First-principles data

HSEsol run on scandium(III) selenide (Sc₂Se₃) (space group #70) finished: computed band gap = 1.40 eV [measured: band gap = 2.13 eV]
GW (G0W0@HSE06) run on tetragonal yttrium sulfide fluoride finished: computed band gap = 3.00 eV
M06 run on beta-acetonitrile (MeCN) (space group #36), +3% uniaxial deformation along [010] finished: computed band gap = 8.93 eV
WC run on HfTiP (space group #189), +1% strain along [112̄0], no Poisson relaxation finished: computed band gap = 0.00 eV
HSE06@PBE run on SbI₃Cl₈ (space group #2) finished: computed band gap = 2.06 eV
PBEsol+DMFT run on Cr6N (space group P-31m) finished: computed band gap = 0.00 eV
hybrid DFT (HSE06) run on gold (Au) (space group #191) finished: computed band gap = 0.00 eV [measured: Au (Fm-3m): band gap = 0 eV (a metal, no gap)]
LDA (VWN) run on tetrachlorosilane (SiCl₄) (space group #217), 1 GPa finished: computed band gap = 5.35 eV
DFT (r2SCAN) run on WCu4 (space group I4/m) finished: computed band gap = 0.00 eV
rMS-RPBEl run on CoFe (space group #12), biaxial ε∥ = +3%, (001) plane finished: computed band gap = 0.00 eV [measured: unstrained CoFe (phase not stated): band gap = 0 eV (metallic, no gap)]
AM05 run on Sr₄CaZn (space group #123), biaxial ε∥ = -1.2%, (001) plane finished: computed band gap = 0.00 eV
DFT-PBEsol run on Ba3As2Sb (space group P-62m), -2.4% biaxial strain in the (10-10) plane (remark: doubtful: the gap is so narrow that the bands may be crossed or inverted) finished: computed band gap = 0.10 eV
r2SCAN+D3(BJ) run on C₁₀H₂₄Cu₂N₄O₈ (space group #2), 2 GPa (remark: not the ground state; doubtful: two programs disagree under rVV10) finished: computed band gap = 1.19 eV
DFT (r2SCAN) run on Rb₂Al₂As₂O (space group #12) finished: computed band gap = 2.31 eV
LMBJ run on CH₇N₇O₄ (space group #7), biaxial ε∥ = +1.5%, (001) plane finished: computed band gap = 4.30 eV
MGGAC run on Sc₂MnC₂ (space group #12) finished: computed band gap = 0.00 eV